DFT results

We ran vdW-DF-cx on La3TaO7 (Cmmm) (remark: doubtful) and found that its hole effective mass (harmonic mean over directions) is 1.432 m_0.

We ran mBJ on Pb2HfTiO6 (Fm-3m) and found that its hole effective mass (harmonic mean over directions) is 0.553 m_0.

We ran PBE+U on Ca3ZnF8 (Cmmm) (-1.2% biaxial strain in the (100) plane) and found that its hole effective mass (harmonic mean over directions) is 5.284 m_0.

We ran DFT (r2SCAN) on BaSrZr2O6 (Amm2) (remark: doubtful) and found that its hole effective mass (harmonic mean over directions) is 1.321 m_0.

We ran DFT (r2SCAN) on HfZr2TiO8 (I-42m) (-1.5% axial strain in the [100] direction) and found that its hole effective mass (harmonic mean over directions) is 1.656 m_0, its strain energy is 2.860 meV atom⁻¹ and its uniaxial tensile stress (negative in compression) is -5.302 GPa.

When RbBe2BO3F2 (R32) (-2.4% biaxial strain parallel to (0001)) is calculated with DFT-PBEsol, the hole effective mass (harmonic mean over directions) is 1.821 m_0, the strain energy is 12.16 meV atom⁻¹ and the ⟨σ∥⟩ (tension positive) is -6.375 GPa.

We ran SCAN on CdMg4O5 (I-4m2) (remark: doubtful) and found that its hole effective mass (harmonic mean over directions) is 1.618 m_0.

When LuScAl2O6 (P4/mmm) is calculated with r²SCAN+rVV10, the hole effective mass (harmonic mean over directions) is 0.709 m_0.

We ran DFT-PBE on PtP2SnSe6 (C2) (-1% uniaxial strain along [001]) and found that its hole effective mass (harmonic mean over directions) is 2.546 m_0.

When CaSrSn2O6 (P4/mmm) is calculated with LAK (remark: doubtful), the hole effective mass (harmonic mean over directions) is 1.070 m_0.

When orthorhombic FeS2 (ε_biax = +3% in the (001) plane, all other strains zero) is calculated with DFT (LDA) (remark: doubtful), the hole effective mass (harmonic mean over directions) is 0.936 m_0.

We ran WC on InAlO3 (R3c) (remark: doubtful) and found that its hole effective mass (harmonic mean over directions) is 2.559 m_0.

When Zn4Te3S (P-43m) (-1.6% biaxial strain parallel to (001)) is calculated with rSCAN, the hole effective mass (harmonic mean over directions) is 0.252 m_0.

When SnSiC2 (P3m1) (+1.5% axial strain in the [1-100] direction) is calculated with DFT-PBEsol, the hole effective mass (harmonic mean over directions) is 0.466 m_0, the strain energy is 2.712 meV atom⁻¹ and the uniaxial tensile stress (negative in compression) is 4.452 GPa.

When MgSn3O4 (Cm) is calculated with DFT-PBE (remark: doubtful), the hole effective mass (harmonic mean over directions) is 1.458 m_0.

We ran PW91 on MgAg6Cl8 (Fm-3m) and found that its hole effective mass (harmonic mean over directions) is 0.694 m_0.